Computed values

| Crystal | Case | Theory | Remark | XPS chemical shift of Co 2p3/2 from the substrate component [eV] |
|---|---|---|---|---|
| clean Co(0001) | surface Co atom (bonded to 9 Co, and to Cl and Hf of the adsorbate; 0.1 Å above the adsorbate-free surface's top heavy atom; one of 2 alike) beside intact adsorbed HfCl4, adsorbed at an areal density of 1.19/nm² | RPBE ΔSCF on r2SCAN+rVV10 geometries | its lab check passed, but had no case like this; about the mean of a spin-split line | -0.18 |